Calculated properties

HSE predicts that HfTaV4 (space group F-43m) has a DOS near EF (about ±0.2 eV) of 1.622 states/eV per atom.
HSE12s gives PbCr2O6 (space group P-31m, #162) a DOS near EF (about ±0.2 eV) of 0.198 states/eV per atom, a near-EF spin polarization of 56.07 % and a largest on-site spin moment of 1.701 μ_B.
r2SCAN-L gives Zr2S3Te (space group P3m1, #156) a DOS near EF (about ±0.2 eV) of 0.223 states/eV per atom.
GGA-PBEsol predicts that Mg2Pd3Sb (space group P-3m1) (+2.4% biaxial strain in the (0001) plane) has a DOS near EF (about ±0.2 eV) of 0.345 states/eV per atom and a mean in-plane stress σ∥ (positive = tensile) of 4.864 GPa.
GGA-PBEsol gives TaPt2Ag (space group I4/mmm, #139) (with the lattice vectors of HfPt2Ag) a DOS near EF (about ±0.2 eV) of 0.550 states/eV per atom, a mean magnitude of the group velocity on the Fermi surface of 2.727 10⁵ m/s, an orientationally averaged unscreened plasma frequency of 2.952 eV, an unscreened plasma energy in the basal plane of 2.891 eV, an intraband plasma energy for polarisation parallel to the c axis of 3.071 eV and a ρ × λ (directional average) of 21.14 10⁻¹⁶ Ω m².
r²SCAN gives TaO (space group P4/nmm, #129) (uniaxial [001] strain of +1.2%) a DOS near EF (about ±0.2 eV) of 0.632 states/eV per atom and a mean magnitude of the group velocity on the Fermi surface of 3.972 10⁵ m/s.
GGA-PBEsol predicts that Hg3WN4 (space group I-42m) has a DOS near EF (about ±0.2 eV) of 0.144 states/eV per atom.
WC predicts that hexagonal VSi2 (+2% (11-20) biaxial strain, out-of-plane dimension fixed) has a DOS near EF (about ±0.2 eV) of 0.610 states/eV per atom.
HSE gives BaZnGa2Al (space group I-4m2) (-1% uniaxial strain along [001]) a DOS near EF (about ±0.2 eV) of 0.280 states/eV per atom, an E_strain of 0.547 meV per atom and a uniaxial stress (tension positive) of -0.774 GPa.
HSE gives Pt7Zn (space group Fm-3m, #225) (remark: doubtful) a DOS near EF (about ±0.2 eV) of 0.802 states/eV per atom.
HSE gives CaMg2Cu2 (space group I4/mmm, #139) a DOS near EF (about ±0.2 eV) of 0.407 states/eV per atom, a modulus of rigidity (Hill average) of 15.28 GPa, a Hill-averaged Young's modulus of 41.17 GPa, a c11 of 52.04 GPa, a c12 of 41.38 GPa and a c13 of 37.60 GPa.
HSE12 predicts that LaScRu (space group P4/nmm, #129) has a DOS near EF (about ±0.2 eV) of 0.508 states/eV per atom.
r²SCAN predicts that Ti5Ta (space group P-62m, #189) has a DOS near EF (about ±0.2 eV) of 1.347 states/eV per atom.
rev-vdW-DF2 gives BaPtInSn2 (space group Imm2, #44) (-1.6% equibiaxial strain in (001)) a DOS near EF (about ±0.2 eV) of 0.415 states/eV per atom, an E_strain of 3.475 meV per atom and a mean in-plane stress σ∥ (positive = tensile) of -1.268 GPa.
HSE gives CrB-type ScSi (at a pressure of 5 GPa) a DOS near EF (about ±0.2 eV) of 0.389 states/eV per atom and a mean magnitude of the group velocity on the Fermi surface of 5.816 10⁵ m/s.
SCAN gives fluorite-type PtSn2 (space group Fm-3m) (+1.2% biaxial strain in the (110) plane) a DOS near EF (about ±0.2 eV) of 0.311 states/eV per atom and a mean magnitude of the group velocity on the Fermi surface of 8.936 10⁵ m/s.